Simulation summary

Q: What does DFT-r2SCAN give for Al incorporated on the Ge sublattice in IrNiGe2Si2 (space group R-3m, No. 166) (substituted fraction x = 1/8)?
A: The substitution energy is -1.06 eV.

Q: What does DFT-r2SCAN give for F incorporated on the O sublattice in CsRb2IrO4 (space group I-4m2, No. 119) (substituted fraction x = 1/16)?
A: The total spin magnetic moment of the cell is 7.005 μ_B and the maximum site-projected spin moment is 0.785 μ_B.

Q: What does AM05 give for KRbCo4Se4 (space group Cmmm, No. 65)?
A: The calculated bandgap energy is 0.00 eV.

Q: What does DFT-HSE06 give for a neutral vacancy on the Ti sublattice in a sheet of Ti2MnTe6 (27-atom supercell, referenced to the pure elements) (remark: doubtful: it includes the strain energy of another functional's geometry)?
A: The defect formation energy is 4.01 eV.

Task: estimate the DFT-HSE06 result for the (010) surface of BaAg2VS4 (space group I222, No. 23) (d_slab = 3.5 Å).
Answer: maximum site-projected spin moment 1.013 μ_B

Q: What does PET-OMat-S (machine-learned potential) give for Ta2Nb3Fe (space group Cm, No. 8)?
A: The V/N is 17.1 Å3/atom.

Q: What does PET-MAD-S 1.6 (machine-learned potential) give for LaInZnTe3 (space group P21/m) (remark: without LO-TO splitting)?
A: The highest optical phonon frequency at Γ is 183 1/cm.

Q: What does DFT-r2SCAN give for a neutral vacancy on the Bi sublattice in Ge2BiGaTe5 (space group R3m, No. 160) (calculated in a cell of 36 atoms) (remark: doubtful)?
A: The density of electronic states g(E) within roughly 0.4 eV on either side of the Fermi level is 0.414 states/eV per atom.

Task: estimate the DFT-PBEsol result for the (110) surface of YZrZn2 (space group P4/mmm) (7.2 Å film).
Answer: density of electronic states g(E) within roughly 0.2 eV on either side of the Fermi level 1.161 states/eV per atom

Task: estimate the DFT-r2SCAN result for W incorporated on the Ta sublattice in TaPd (space group P4/nmm, No. 129) (substituted fraction x = 1/16).
Answer: substitution energy 1.23 eV

Task: estimate the DFT-PBEsol result for Ti incorporated on the Cd sublattice in cadmium germanium phosphide chalcopyrite (substituted fraction x = 1/8).
Answer: substitution energy -0.01 eV

Task: estimate the DFT-HSE06 result for the (001) surface of Zn2ZrGe2 (space group Cmcm, No. 63) (d_slab = 5.7 Å).
Answer: calculated bandgap energy 0.00 eV

Q: What does v2-sregTM give for ZrTiAg (space group I4mm, No. 107)?
A: The density of electronic states g(E) within roughly 0.2 eV on either side of the Fermi level is 0.664 states/eV per atom and the mean Fermi speed is 3.367 10⁵ m/s.

Q: What does HSE12 give for a neutral vacancy on the Nb sublattice in NbV5Mo2 (space group I4/mmm, No. 139) (calculated in a cell of 32 atoms)?
A: The density of electronic states g(E) within roughly 0.4 eV on either side of the Fermi level is 0.858 states/eV per atom.

Q: What does rev-vdW-DF2 give for Bi incorporated on the Sn sublattice in Sr2Rh3Sn (space group R-3m, No. 166) (substituted fraction x = 1/4)?
A: The density of electronic states g(E) within roughly 0.4 eV on either side of the Fermi level is 0.749 states/eV per atom.

Task: estimate the DFT (LDA) result for Ag4In19Pb (space group Cm, No. 8).
Answer: density of electronic states g(E) within roughly 0.4 eV on either side of the Fermi level 0.433 states/eV per atom

Task: estimate the DFT (LDA) result for MnRu5Al4 (space group P4/mmm, No. 123).
Answer: density of electronic states g(E) within roughly 0.2 eV on either side of the Fermi level 0.753 states/eV per atom, DOS spin polarization near E_F 22.11 % and maximum site-projected spin moment 2.341 μ_B

Task: estimate the SevenNet-0 (machine-learned potential) result for CsSrCaO6I (space group R3).
Answer: B_0 64 GPa

Task: estimate the DFT-HSE06 result for Ga6Al2As7Sb (space group Cm, No. 8).
Answer: calculated bandgap energy 1.25 eV

Task: estimate the PET-OMat-S+D3(BJ) (machine-learned potential) result for K4NaLiP2 (space group C2/m, No. 12).
Answer: formation energy -0.35 eV per atom

Task: estimate the optB88-vdW result for Pd2Au8Ag (space group C2/m, No. 12).
Answer: density of electronic states g(E) within roughly 0.4 eV on either side of the Fermi level 0.307 states/eV per atom

Task: estimate the DFT (LDA) result for Mn incorporated on the Cd sublattice in cadmium cyanamide (CdCN2) (space group R-3m, No. 166) (substituted fraction x = 1/13).
Answer: calculated largest E_g near the Fermi energy 1.391 eV and calculated E_gap (HOMO-LUMO) 1.391 eV

Q: What does PET-MAD-S 1.6 (machine-learned potential) give for Mg3ZnN (space group Pm-3m, No. 221)?
A: The ν_VRH is 0.226, the longitudinal sound velocity v_l (polycrystalline) is 6.556 km/s, the polycrystalline transverse sound velocity is 3.900 km/s and the elastic Debye temperature θ_D is 519.3 K.

Q: What does DFT (LDA) give for Hg substituting for Al (next to 1 In and 3 Se) in InGa2AlSe4 (space group P3m1) (1 in 6) (remark: doubtful)?
A: The total spin magnetic moment of the cell is 0.000 μ_B and the maximum site-projected spin moment is 0.000 μ_B.

Task: estimate the DFT-PBEsol result for Au incorporated on the Si sublattice in barium disilicide (BaSi2) (space group P6/mmm, No. 191) (4.17% Au-doped).
Answer: density of electronic states g(E) within roughly 0.4 eV on either side of the Fermi level 0.492 states/eV per atom

Q: What does DFT-r2SCAN give for the (101) surface of Zr4AuAs (space group P4/mcc) (4.2 Å film)?
A: The density of electronic states g(E) within roughly 0.2 eV on either side of the Fermi level is 1.053 states/eV per atom.

Q: What does MACE-MPA-0 (machine-learned potential) give for Pd2Cu7 (space group P-31m, No. 162)?
A: The lowest zone-center optical phonon frequency (negative if imaginary) is 85.96 1/cm.

Task: estimate the DFT-HSE06 result for the (11-20) surface of Hf6InN (space group R-3, No. 148) (d_slab = 4.2 Å) (remark: doubtful: it includes the strain energy of another functional's geometry).
Answer: γ_surf 2.00 J/m^2

Q: What does DFT-PBEsol give for Ta incorporated on the W sublattice (site 1 of 2) in Mg3WO6 (space group R-3, No. 148) (substituted fraction x = 1/4)?
A: The total spin magnetic moment of the cell is 1 μ_B and the maximum site-projected spin moment is 0.064 μ_B.

Q: What does SOGGA11 give for Br incorporated on the S sublattice (6-fold site) in Nb3S4 (space group P63/m, No. 176) (12.5% Br-doped)?
A: The density of electronic states g(E) within roughly 0.4 eV on either side of the Fermi level is 0.381 states/eV per atom.

Q: What does DFT-HSE06 give for S incorporated on the Te sublattice in MgPd7As2Te2 (space group I4/mmm, No. 139) (substituted fraction x = 1/4)?
A: The density of electronic states g(E) within roughly 0.4 eV on either side of the Fermi level is 0.332 states/eV per atom.

Q: What does r²SCAN+D3(BJ)+SOC give for the (11-20) surface of Pd2Te3 (space group R-3) (10.6 Å film) (remark: doubtful: it includes the strain energy of another functional's geometry)?
A: The γ_surf is 0.62 J/m^2.